formula  case  method  remark  angle of emergence of the backscattered Ar from the normal [deg]  angle through which the reflected Ar projectile is deflected from its original direction [deg]
hydroxylated monoclinic HfO$_{2}$($\bar{1}$11) with 2.3 singly coordinated and 2.3 bridging OH groups per nm²  one impact of a neutral 25 eV Ar atom, incident along the normal, aimed at a point 0.1 Å from the highest Hf atom, on a line that passes 1.78 Å from O 0.7 Å below the top and 0.10 Å from Hf 1.7 Å below the top, slab at 0 K  r2SCAN molecular dynamics  not checked against measurements; one trajectory, not a mean  11  169